Computed values

thermal ALD of Ir on Ir(111) from Ir(EtCp)(chd), then O2, then H2, doses: 10 Pa for 2 s then 100 Pa for 10 s then 100 Pa for 10 s, with 5 s purges, chd: 1,3-cyclohexadiene
functional: a mean-field microkinetic model on rev-vdW-DF2 (worse than guessing on published processes)
remark: this model missed its lab check; the model has no sink for the precursor's carbon, so any that stays limits growth; self-limited growth
net Ir deposition per ALD cycle at 300 °C: 1.3 atoms/nm²

amorphous In-Ga-Zn oxide (In:Ga:Zn = 4:2:3), O atom (neighbours Zn at 2.00 Å (which has 5 O), In at 2.11 Å (5 O), In at 2.12 Å (5 O), Ga at 2.15 Å (4 O); 2.66 Å from the defect) at an O vacancy holding one H (charge +1; as H on metal; the missing O was bonded to 2 In and 1 Ga; nearest metals Ga at 1.7 Å, In at 2.2 Å, In at 2.3 Å, Zn at 2.7 Å and Zn at 3.5 Å)
functional: LAK on r²SCAN geometries
remark: such values missed their lab check; a learned potential made the glass
¹⁷O quadrupole coupling constant (C_Q): -2.68 MHz
quadrupolar asymmetry: 0.74

dried amorphous SiO2, with strained, exposed Si and 1.4 free OH per nm², N atom (in C9H24N3Zr; bonded to 2 C and Zr, and to Si of the surface) of reacted Zr(NEtMe)4 (split into C9H24N3Zr (on O and Si) and C3H8N (on Si)), coverage 0.69 per nm²
functional: HSE06 ΔSCF on r²SCAN+rVV10 geometries
remark: not checked against measurements; one small patch, and a learned potential made the glass; the surface is metastable, as it has a lower form; other products may be lower
N 1s photoemission binding-energy shift ΔE_b from the N site bonded to 2 C and Zr in an isolated TEMAZr molecule: 2.12 eV

surface reaction SiBr2I(a) → SiBrI(a) + Br(a) on the Si termination of TiSi(210) (unit cell axes b < c < a)
functional: RPBE//rev-vdW-DF2
remark: the saddle is mainly another motion than the bond's breaking
activation energy (E_a) relative to the adsorbed reactant state: 0.10 eV

SiMe2Cl2 adsorbed on Si(100)-(2×1), with one H on each dimer atom, coverage 0.85 per nm², intact
functional: r²SCAN+rVV10
surface distortion energy: 0.01 eV
E_def(adsorbate): 0.00 eV
interaction energy of the strained adsorbate and surface in the distortion/interaction analysis: -0.32 eV
non-local van der Waals contribution to the adsorption energy: -0.28 eV

surface reaction CH2CHCH_ads → CH2CCH_ads + H_ads on single-crystal Cu(111)
functional: harmonic transition-state theory on rev-vdW-DF2
remark: this method missed its lab check on barriers
base-10 logarithm of the forward reaction rate constant in s⁻¹ at 200 °C: 1.9
base-10 logarithm of the forward reaction rate constant in s⁻¹ at 300 °C: 3.9
base-10 logarithm of the forward reaction rate constant in s⁻¹ at 400 °C: 5.4
log10 k_b (s⁻¹ per site, unit coverages) at 300 °C: 5.5

a-InGaZnO (In:Ga:Zn = 2:1:1), Zn atom (bonded to 4 O; 3.08 Å from the defect) at an O vacancy holding one H (charge +1; as H on metal; the missing O was bonded to 1 In and 2 Ga; nearest metals In at 1.9 Å, Ga at 2.4 Å, Ga at 2.7 Å, Zn at 3.2 Å and Zn at 3.3 Å)
functional: r2SCAN
remark: such values missed their lab check; a learned potential made the glass
C_Q(⁶⁷Zn): 34.0 MHz
quadrupolar asymmetry: 0.13

amorphous InGaZnO4 surface with an OH density of 6.9 nm⁻², reaction O-SiH2(NHtBu)* + H2O → O-SiH2(OH)* + tBuNH2 (co-reactant's ligand exchange; following O-H* + SiH2(NHtBu)2 → O-SiH2(NHtBu)* + tBuNH2; the grafted Si is bonded to one O of the surface), lateral cell area of 1.16 nm²
functional: r²SCAN+rVV10
remark: one patch of a glass that a learned potential made
product-state bond length of the newly formed Si–O bond: 1.67 Å
product-state bond length of the newly formed H–O bond: 0.96 Å

β-trisilicon tetranitride in P6_3/m, As replacing N, charge -3, spin 1/2, on the N site with 3 Si at a mean 1.74 Å, about C1 symmetry, nucleus: Si with 3 N at 1.80 to 1.98 Å and 1 As at 2.28 Å, 2.28 Å from the atom with the most spin
functional: PBEsol on HSE06 geometries
remark: this charge is never the stable one; the isotropic part lacks core polarization
Fermi-contact hyperfine coupling a for silicon-29: -161 MHz
anisotropic ²⁹Si hyperfine constant b (A∥ = a + 2b): -11.3 MHz

gaseous MoCl5(NHtBu), name: (tert-butylamido)pentachloromolybdenum
functional: ωB97M-V//ωB97X-D3(BJ)
remark: not checked against measurements; far from the other functionals; the neutral has a lower form
vertical electron affinity: 4.20 eV
AEA to a weakly bound anionic complex of fragments: 5.37 eV

gas-phase dissociative electron attachment e⁻ + Zr(MeCp)(OMe) → Zr(MeCp) + OCH3⁻
functional: ωB97M-V//ωB97X-D3(BJ)
remark: not checked against measurements; a ground state's spin is unsure
thermodynamic energy threshold E_thr at 0 K: 3.72 eV

gaseous NH2Br, name: bromoamine
functional: ωB97M-V//ωB97X-D3(BJ)
bromine 4p content of the orbital containing the added electron in the fragmented negative ion: 95 %
RMS radius of the excess-electron orbital in the fragmented anion: 1.5 Å